| compound | symmetry | theory | average interband contribution to Im(ε) in the 800–2500 nm range |
|---|---|---|---|
| intermetallic Pt8Zn | I4/mmm, No. 139 | r2SCAN | 57 |
| intermetallic La6MgRu2 | C2/m, No. 12 | r2SCAN | 47 |
| YSc5P6 (yttrium scandium phosphide) | C2/m, No. 12 | r2SCAN | 7.6 |
| SmNiGe2 | Cmcm | r2SCAN | 25 |
| Sc2Pt3CuSi4 (scandium platinum copper silicide) | P-4m2, No. 115 | r2SCAN | 26 |
| Ti2CrNiRh2Al2 | P-4m2, No. 115 | r2SCAN | 27 |
| TiCoNiGe (titanium cobalt nickel germanide) | I-4m2, No. 119 | r2SCAN | 22 |
| ZrRh4Zn3 | P4/mmm | r2SCAN | 25 |
| intermetallic V3WMo4 | P4/mmm, No. 123 | r2SCAN | 35 |
| Pd8Si2P | C2/m | r2SCAN | 25 |
| CsAmS2 (cesium americium sulfide) | R-3m, No. 166 | r²SCAN+rVV10 | 1.6 |
| Tb5Tl3 | I4/mcm | r2SCAN | 36 |
| Y2Al3Ge2 (yttrium aluminum germanide) | C2/m, No. 12 | r2SCAN | 35 |
| Hf4NiCuP2 (hafnium nickel copper phosphide) | Pm, No. 6 | r2SCAN | 29 |
| intermetallic BaIr2Zn2 | I4/mmm, No. 139 | r2SCAN | 23 |
| intermetallic LaCo3Cu2 | P6/mmm, No. 191 | r2SCAN | 33 |
| In3Se (indium selenide) | Imm2, No. 44 | r²SCAN+rVV10 | 24 |
| Ba2Ga3Al | Cm | r2SCAN | 25 |
| Sc7Au3N2 | Cmmm | r2SCAN | 21 |
| intermetallic Mg2Pd3Cu2 | C2/m, No. 12 | r2SCAN | 20 |
| RhTe (rhodium telluride) | P2_1/c, No. 14 | r2SCAN | 29 |
| Ca2CoAgN (calcium cobalt silver nitride) | P4/mmm, No. 123 | r2SCAN | 17 |
| Sr3Pt2Sn4 | C2/m | r2SCAN | 28 |
| La3Ni4Ge4 (lanthanum nickel germanide) | Immm, No. 71 | r2SCAN | 30 |
| Ba2Sc2Bi2As (barium scandium bismuth arsenide) | I4/mmm, No. 139 | r²SCAN+rVV10 | 9.1 |
| intermetallic YNiZn2 | Cmcm, No. 63 | r2SCAN | 35 |
| intermetallic La2Rh2In | Immm, No. 71 | r2SCAN | 30 |
| intermetallic TiPt2Ga2 | Pmmn, No. 59 | r2SCAN | 32 |
| intermetallic ScPd2Sn2 | Pmmn, No. 59 | r2SCAN | 28 |
| Ti3Rh5 | Cmmm | r2SCAN | 41 |
| Bi2HgNpO8 | Cmmm | r2SCAN | 4.3 |
| intermetallic BaCa2LaIn4 | R-3m, No. 166 | r2SCAN | 25 |